Computed values

r²SCAN gives a P atom occupying a N lattice site (next to 1 As) in Mg2AsN3 (space group Cmc2_1, orthorhombic) (on 1 of 24 sublattice sites) a calculated largest gap near EF of 2.759 eV and a calculated energy of the lowest unoccupied state relative to the highest occupied state of 2.759 eV.
HSE predicts that a neutral Ag vacancy in CaAgZnSi2 (space group I-4m2) (25-atom cell, from the pure elements) (remark: doubtful: it includes the strain energy of another functional's geometry) has a formation energy of 0.98 eV.
DFT-LDA gives ordered ZrNBr0.25Cl0.25I0.5 (space group Fmm2, orthorhombic) an average electron effective mass of 0.41 mₑ.
HSE predicts that CsBr2 (space group I4/mmm, tetragonal) has a lattice parameter a of 5.059 angstrom, a c-axis lattice parameter of 22.75 angstrom, a ρ_calc of 3.339 g cm⁻³, an average distance from each atom to its closest neighbor of 3.009 angstrom and a shortest interatomic distance d_min of 2.406 angstrom.
HSE gives a neutral Rh vacancy in IrRh (space group R-3m) (32-atom cell, Rh-rich) (remark: doubtful: it includes the strain energy of another functional's geometry) a formation energy of 2.00 eV.
HSE gives Y5RuCu4 (space group P4/mmm, tetragonal) a calculated energy gap of 0.00 eV.
PET-OMat-S (machine-learned potential) gives the (100) surface of WPtAu (space group P4/nmm) (4.2 Å film) a γ_surf of 1.99 J/m^2.
GGA-PBEsol gives the (100) surface of TiIn (space group Pmma) (9.7 Å film) a γ_surf of 1.25 J/m^2.
rev-vdW-DF2 gives K substituting for Ba in BaMg2AuAg (space group I4mm) (1 in 5) (remark: doubtful: it includes the strain energy of another functional's geometry) a substitution energy E_sub of 1.22 eV.
GGA-PBEsol gives Mg2ZnCd3SeSTe4 (space group Cm, monoclinic) a cell volume per atom of 29.8 Å³/atom.
HSEsol predicts that the neutral Cu vacancy in Cu3SbSe4 (space group P-43m, cubic) (simulation box of 32 atoms) has a density of electronic states g(E) within roughly 0.4 eV on either side of the Fermi level of 0.308 states/eV per atom.
GGA-PBEsol predicts that the (110) Hf3Co2Cu surface (space group P4/mmm, tetragonal) (8.9 Å thick) has a density of electronic states g(E) within roughly 0.2 eV on either side of the Fermi level of 0.899 states/eV per atom.